First-principles data

| Compound | Symmetry | Case | Method | Vacuum work function [eV] |
|---|---|---|---|---|
| tetragonal Ce2Rh4Pt2B | #139 | (301) facet | r2SCAN | 3.87 |
| trigonal Ti3NbAl2 | #164 | (11-20) facet | PBEsol | 4.52 |
| cubic Sr3Ni4Zn4 | #217 | (110) facet, no spin | r2SCAN | 2.37 |
| tetragonal Zr2Ga | #140 | (101) facet | r2SCAN | 3.59 |